CdZn4Te5 [P3m1], -2% biaxial strain in the (0001) plane by PET-OMat-S (machine-learned potential) => elastic strain energy 6.724 meV atom⁻¹, mean biaxial stress (tension positive) -1.795 GPa
tetragonal Pd2CuMg [#123] by r2SCAN meta-GGA (remark: without LO-TO splitting) => top zone-centre optical mode 288 1/cm